Calculated properties

| formula | symmetry | case | functional | remark | result |
|---|---|---|---|---|---|
| 4H-SiC | P63mc | Be on Si's site next to Sc on Si's site, 4H polytype, charge -2, spin 1/2, on the hexagonal site of Si and the quasi-cubic site of Si, about Cs symmetry, nucleus: C with 4 Si at 1.86 to 1.91 Å, 2.81 Å from the atom with the most spin, mean of 2 alike | DD-PBE0 on HSE06 geometries | - | isotropic ¹³C hyperfine coupling constant 15.9 MHz; b(¹³C) (where A∥ = a + 2b) 4.97 MHz; atomic spin population (Voronoi partitioning) 0.045 electrons |
| indium gallium zinc oxide (InGaZnO4) | #10 | Mg_Zn–N_O center, with its cations ordered, on the O site with 2 Ga + 2 Zn neighbours at a mean 2.03 Å, net spin 1 μB at charge +2 and 0 μB at charge +1, in a metastable form at charge +2 | HISS + one-dimensional multiphonon theory with HSE06 coupling | one charge is never the lowest (negative U); the pair isn't bound at some charges; from an extrapolated curve; such values missed their lab check badly, and real capture can be far faster | direct NMP hole capture cross section, 300 K, charge state +1 5.8e-18 cm² |
| α-quartz silicon dioxide | - | B_i, net spin 0 μB at charge -1 and 1 μB at charge -2, in a metastable form at charge -2 | HSE06 + one-dimensional multiphonon theory | the repulsion is overstated; such values missed their lab check badly, and real capture can be far faster | electron-capture cross section of the -1 charge state at 300 K, direct multiphonon process 4.1e-24 cm²; electron-capture cross section of the -1 charge state at 450 K, direct multiphonon process 1.1e-22 cm²; electron trapping coefficient at 300 K via direct multiphonon emission, trap charge state -1 prior to capture 6.9e-17 cm³/s; activation energy of the electron capture cross-section near 300 K, charge state -1 0.23 eV |
| magnesia (MgO) | - | N_O–Na_Mg center, charge +3, spin 1/2, about C1 symmetry, nucleus: O with 6 Mg at 1.89 to 2.22 Å, 2.98 Å from the atom with the most spin | PBEsol on HSE06 geometries | - | isotropic hyperfine interaction with the oxygen-17 nucleus -0.75 MHz; uniaxial hyperfine constant b of the oxygen-17 nucleus (A∥ = a + 2b) -1.62 MHz; ¹⁷O NQCC 0.40 MHz; atomic spin population (Voronoi partitioning) 0.009 electrons |
| gaseous VCl3(SH) | - | name: trichloro(sulfanyl)vanadium | G0W0@ωB97X-D3(BJ)//ωB97X-D3(BJ) | not checked against measurements | binding energy of occupied level 7, counted from the highest, with levels of like energy grouped 12.6 eV; binding energy of occupied level 8, counted from the highest, with levels of like energy grouped 12.9 eV; binding energy of occupied level 9, counted from the highest, with levels of like energy grouped 12.9 eV; binding energy of occupied level 10, counted from the highest, with levels of like energy grouped 13.0 eV; binding energy of occupied level 11, counted from the highest, with levels of like energy grouped 13.1 eV; binding energy of occupied level 12, counted from the highest, with levels of like energy grouped 13.5 eV |
| the reaction CH3NH* → CH2NH* + H* on Al/Ru-terminated RuAl(110) | - | - | r2SCAN+rVV10//rev-vdW-DF2 | the same calculation in rev-vdW-DF2 missed its lab check; the slab's lower magnetic state isn't used | E_TS − E_IS, with the adsorbed reactant as initial state 0.47 eV |
| the reaction NH2* + O* → NH* + OH* on Al-terminated NiAl(100) | - | - | rev-vdW-DF2 | - | breaking N-H bond distance at the TS 1.42 Å; H-O separation at the saddle point for the nascent bond 1.16 Å; magnitude of the imaginary frequency at the transition state in the rigid-slab approximation 1115 cm⁻¹; net adsorbate charge at the transition state from Bader analysis -2.47 e; ΔZPE‡ (forward) -0.14 eV |
| Ir self-diffusion along the coincidence interface of Ir(111) with Ti-terminated TiN(111) | - | matched at 16:13 surface cells, rotated by 13.9°, TiN strained by 0.8% and 0.8% | r2SCAN meta-GGA | this method missed its lab check; an idealized interface | Ir self-interstitial atom formation energy 4.71 eV |
| m-hafnium dioxide | - | Si_Hf–W_Hf center, charge 0, C1 symmetry, local vibrational mode: the 2nd highest of 2, mainly a stretch of O-Si | RPBE at r2SCAN's lattice | its lab check passed, but had no case like this; may lie within the host's longitudinal optical band | harmonic frequency 819 cm⁻¹ |
| planar-constrained hexagonal h-GaN with 4.17% of the cations replaced by Be and 4.17% by Sn | - | stress-free, one quasi-random Ga44Be2Sn2N48 cell | r2SCAN+rVV10 | - | cell volume per cation 22.32 Å3; c/a lattice parameter ratio 1.445 |
| aqueous peracetic acid–HF oxidation of the Si–Si bond of SiH2F–SiH3 as a molecular model of silicon | - | 3 further explicit waters, etchant at 1 mol/L, its parts already together, multistep oxidation | ωB97M-V/SMD//B3LYP-D4 | this method missed its lab check | free energy of the pre-reaction complex with respect to the isolated reactants at 25 °C 18.2 kJ mol⁻¹; ΔG(INT) vs. separated reactants (adduct, 25 °C) 37.6 kJ mol⁻¹; ΔG(TS2) vs. separated reactants (Si–O forming, Si–Si and O–O breaking, 3 H transfers, 25 °C) 78.8 kJ mol⁻¹; ΔG of the product complex vs. separated reactants (25 °C) -519.3 kJ mol⁻¹ |
| SiCl adsorbed on Co/Si-terminated CoSi(100) precovered with 10.2 O per nm² | - | 1.17 nm² cell | RPBE//rev-vdW-DF2 | the same calculation in rev-vdW-DF2 missed its lab check on clean surfaces; the surface itself rearranges; the layer rearranges into a lower form than its reference; an adsorbed state may be short-lived; may include a further rebuilding of the surface | formation energy referenced to gas-phase SiH4, HCl and H2 -0.86 eV; change in adsorption energy relative to the clean surface (positive = weaker binding) -0.03 eV |
| TaB2 | P6/mmm | Cr migration by the vacancy mechanism, on Ta's site, paired with a vacancy of Ta | RPBE on r2SCAN geometries | - | local magnetic moment on Cr in the transition state 0.98 μB |
| gas-phase reaction SnCp2 + H2O → SnCp(OH) + CpH | - | - | transition-state theory on ωB97M-V//PBE0-D3(BJ) | not checked against measurements; the barrier from the reactants' complex may be much higher | log10 of the pseudo-first-order rate coefficient (s⁻¹) at 200 °C under 100 Pa of the co-reactant -3.5; log10 of the pseudo-first-order rate coefficient (s⁻¹) at 300 °C under 100 Pa of the co-reactant -2.5; log10 of the pseudo-first-order rate coefficient (s⁻¹) at 400 °C under 100 Pa of the co-reactant -1.9 |
| amorphous 1:1:4 indium-gallium-zinc oxide | - | O atom (neighbours Zn at 1.90 Å (which has 5 O), Zn at 1.90 Å (4 O), Zn at 1.94 Å (4 O)), defect-free, quenched sample 5, 1 eV broadening, energy scale calibrated to ZnO's measured peak | LAK with a full core hole on r2SCAN geometries | not checked against measurements; a learned potential made the glass | O K-edge absorption cross section at the 1st of 3 peaks 0.96 Mb; O K-edge XANES peak height (absolute cross section, 2nd of 3 peaks) 0.48 Mb; oxygen K-edge X-ray absorption cross section at peak 3 of 3 0.48 Mb |
| gallium(III) arsenide (GaAs) | - | Ag_Ga, in its lowest form at each charge | DD-r2SCAN | - | relaxation volume in charge state -1 with the Fermi level at the valence band maximum 5.7 Å3; relaxation volume ΔV_rel of the -1 charge state, Fermi energy at the conduction band edge -12.5 Å3; dE_f/dε_∥ ((001) biaxial strain, tension positive, charge state -1, E_F = E_VBM) -31 meV/%; minimum ∂E_form/∂ε over orientations, uniaxial tension along [110] with lateral relaxation, charge state -1, Fermi level at E_v -39 meV/%; formation energy change per unit tensile strain under [110] uniaxial stress, highest value over orientations, q = -1, E_F at the valence band maximum 9 meV/% |
| adsorbate-free Ir (111) facet | - | C atom (in C5H5; bonded to H and 2 C, and to Ir of the surface; one of 5 alike) of reacted MgCp2 (split into C5H5Mg (on Ir) and C5H5 (on Ir)), coverage 0.98 per nm² | r2SCAN ΔSCF on r2SCAN+rVV10 geometries | not checked against measurements; other products may be lower | core-level C 1s binding-energy shift (relative to C bonded to H, 2 C and Mg in gaseous MgCp2, after adding the adsorbate-free surface's work function) -0.22 eV; initial-state part of the C 1s shift (relative to C bonded to H, 2 C and Mg in gaseous MgCp2, after adding the adsorbate-free surface's work function) 2.50 eV; final-state (screening) part of the C 1s shift (relative to C bonded to H, 2 C and Mg in gaseous MgCp2, after adding the adsorbate-free surface's work function) -2.72 eV |
| amorphous In-Ga mixed oxide with a molar In-to-Ga ratio of 1:2 | - | O atom (bonded to 2 In and 2 Ga; 2.60 Å from the defect) at an O vacancy (charge 0; the missing O was bonded to 3 In and 1 Ga; nearest metals In at 1.7 Å, Ga at 2.1 Å, In at 2.3 Å, In at 2.4 Å and Ga at 3.0 Å) | r2SCAN meta-GGA | such values missed their lab check; a learned potential made the glass; the sign means little, as η is near 1 | C_Q(¹⁷O) -2.16 MHz; EFG asymmetry parameter η 0.90 |
| amorphous In-Ga-Zn oxide (In:Ga:Zn = 1:4:1) | - | O atom (bonded to 1 In, 1 Ga and 2 Zn; 3.53 Å from the defect) at interstitial H (charge -1; as a hydroxyl; nearest metals Ga at 2.4 Å, Zn at 2.4 Å, Ga at 2.5 Å, Ga at 2.5 Å and In at 2.8 Å) | LAK on r2SCAN geometries | such values missed their lab check; a learned potential made the glass; metals trap two of the electrons, and in HSE06 such forms are almost never as stable as charge +1 | C_Q(¹⁷O) 4.06 MHz |
| transition state of the gas-phase ligand exchange Co(acac)2 + SiH2I2 → Co(acac)I + SiH2IOC(CH3)(CHC(CH3)(O)) | - | quartet path, step 1 of 2; acac: acetylacetonate | ωB97X-D3(BJ) | - | absolute frequency of the imaginary mode 47 cm⁻¹; overall charge on the first reactant's atoms by Hirshfeld (stockholder) partitioning 0.01 e; N_α − N_β on the first reactant fragment 2.95 |
| rutile SnO2 | P42/mnm | In on Sn's site next to Nb on Sn's site, charge +1, spin 1/2, about Cs symmetry | PBEsol on HSE06 geometries | - | integrated spin density summed over all In sites 0.00 electrons; integrated spin density summed over all Nb sites 0.00 electrons; integrated spin density summed over all O sites 1.03 electrons; integrated spin density summed over all Sn sites -0.03 electrons |
| Sn at the Σ3 (111)[1-10] symmetric tilt grain boundary in bcc W | - | substituting on the most open W site, one solute atom per 0.70 nm² | r2SCAN meta-GGA | this method missed its lab check | ΔE_seg (bulk W substitutional reference, negative = exothermic segregation) -1.68 eV |
| β-Si3N4(0001) with F and NH coverages of 6.0 and 6.0 nm⁻² | - | etch step (*N)SiF3 + HF(g) → *NH + SiF4(g) (HF breaking the last Si-N back bond; once the site has reacted with 2 HF), 1.50 nm² cell | transition-state theory on rev-vdW-DF2//r2SCAN+rVV10 | r2SCAN+rVV10 missed its lab check on barriers | log10 of the elementary-step rate per free surface site in s⁻¹ from the gas at p = 1 Torr and T = 25 °C -10.3; log10 of the elementary-step rate per free surface site in s⁻¹ from the gas at p = 1 Torr and T = 250 °C -4.9; log10 of the elementary-step rate per free surface site in s⁻¹ from the gas at p = 1 Torr and T = 600 °C -2.0; decadic logarithm of the barrier-crossing rate constant in s⁻¹ from the adsorbed state at 25 °C -5.4; decadic logarithm of the barrier-crossing rate constant in s⁻¹ from the adsorbed state at 250 °C 1.8; decadic logarithm of the barrier-crossing rate constant in s⁻¹ from the adsorbed state at 600 °C 5.5 |
| O vacancy near the interface of Hf0.5Zr0.5O2 on SiO2 on Si(001) | - | 0.1 Å into the amorphous Hf0.5Zr0.5O2 from interface 2, the first interface of SiO2 with Hf0.5Zr0.5O2 | TASK | one site in one model; one charge is only metastable; the glass itself may hold the carrier; the defect moves or rebonds away from this site; includes a wider rearrangement of the stack; a lower structure may be missing; the same calculation in HSE06 missed its lab check | (+2/+1) charge transition level above the Si VBM 1.06 eV; (+2/0) charge transition level above the Si VBM 1.28 eV |
| amorphous 2:3:1 indium-gallium-zinc oxide | - | O atom (bonded to 3 In and 1 Zn; 3.00 Å from the defect) at interstitial H (charge +1; as a hydroxyl; nearest metals Ga at 2.6 Å, Zn at 2.6 Å, In at 2.7 Å, In at 2.7 Å and In at 2.7 Å) | LAK on r2SCAN geometries | such values missed their lab check; a learned potential made the glass; the structure isn't a minimum in HSE06; includes a lasting rearrangement of the glass | C_Q(¹⁷O) -1.88 MHz |
| added oxygen atom in amorphous VN | - | begun with parallel moments, in one cell, at the highest saddle of the easiest endless path, with nearby atoms V 1.85, V 1.94, V 1.98, V 2.13, V 2.17 Å away | DFT (PBEsol) | a learned potential made the glass | q_Bader(O) -1.14 e; approximate V̄_O per atom 8.4 Å3; change in supercell magnetic moment upon O insertion 0.02 μB; largest displacement of any host atom (here N) 0.41 Å |
| Al substituting for Si at the tetragonal WSi2(110)/Ta-terminated WC-type TaN(0001) coincidence interface | - | one solute atom per 0.71 nm², matched at 4:9 surface cells, rotated by 0.2°, TaN strained by 3.1% and 2.3% | r2SCAN meta-GGA | this method missed its lab check; an idealized interface, with no sites tried inside the TaN; the host has moments that may be an artifact; the conductor would break within itself first | change in Griffith work of interfacial separation per solute atom (Rice-Wang, negative if embrittling), solute on the TaN fracture surface 0.96 eV; change in ideal work of separation per unit area on solute segregation, solute remaining on the TaN surface 0.22 J m-2 |
| C | Fd-3m | Mn on C's site, net spin 1 μB at charge 0 and 0 μB at charge -1 | HISS | such values missed their lab check | relaxation energy in charge state 0, from the equilibrium geometry of charge state -1 0.03 eV; S_HR in charge state 0, from the geometry of charge state -1 0.30; effective mode energy in charge state 0, one-dimensional 0/-1 configuration coordinate 95 meV; relaxation energy in charge state -1, from the equilibrium geometry of charge state 0 0.03 eV; S_HR in charge state -1, from the geometry of charge state 0 0.31; effective mode energy in charge state -1, one-dimensional 0/-1 configuration coordinate 97 meV |
| monoclinic zirconium oxide | #14 | Si_Zr–Y_Zr center, charge -1, atom: Si with 4 O at 1.64 to 1.70 Å, part of the defect | HSE06 ΔSCF on r2SCAN geometries | such values missed their lab check; the frozen core may make Si's shifts 10 to 20% too large | Si 2p core-level binding energy shift relative to substitutional Si on the Zr site in charge state 0 -0.33 eV |
| the second transition state in the aqueous cleavage of the Si-O bond of Si(OSiH3)(OH)F-OSiH3 (a cluster model of SiO2) by water (helped by NH3) | - | 3 further explicit waters, etchant at 1 mol/L, associative path; at this point: Si-O breaks | B3LYP-D4/C-PCM | - | Si–O distance to the leaving group 2.346 Å; imaginary-mode frequency ν_i (magnitude) 189 cm⁻¹ |
| (0001)-oriented GaN whose top Ga sites are 75% NH2-covered and otherwise NH3-covered | - | etch step *Ga + *NH2 + HF(g) + H2O(g) → *Ga-F + H2O(g) + NH3(g) (HF turning NH2 into NH3, with H2O as the proton's relay), 1.05 nm² cell | ωB97M-V//r2SCAN+rVV10 | not checked against measurements; includes a rearrangement after desorption; the polar slab has an unscreened field | combined desorption energy of the two gas-phase products -1.13 eV |
| MgZnSe2 | #115 | Sb_Se, an ordered alloy | r2SCAN+rVV10 | the spin is unsure | N_unpaired (q = +3) 0.0; N_unpaired (q = +2) 1; N_unpaired (q = 0) 1; N_unpaired (q = -1) 0.0; local magnetic moment on the Sb atom in charge state +2, within its PAW sphere 0.32 μB; local magnetic moment on the Sb atom in charge state 0, within its PAW sphere 0.29 μB |